First-principles data

| formula | theory | remark | log10 of the high-pressure-limit rate constant (cm³ molecule⁻¹ s⁻¹) at 100 °C | log10 of the high-pressure-limit rate constant (cm³ molecule⁻¹ s⁻¹) at 200 °C | log10 of the high-pressure-limit rate constant (cm³ molecule⁻¹ s⁻¹) at 300 °C | log10 of the high-pressure-limit rate constant (cm³ molecule⁻¹ s⁻¹) at 400 °C |
|---|---|---|---|---|---|---|
| addition reaction MoOCl4 + SiH2Cl2 → Mo(SiH2ClO)Cl5 in the gas phase | transition-state theory with Eckart tunneling on CCSD(T)//ωB97X-D3(BJ) | not checked against measurements; may be far slower at low pressure; its basis overbinds saddles with such heavy atoms, so the barrier is probably too low | -31.7 | -28.2 | -25.9 | -24.3 |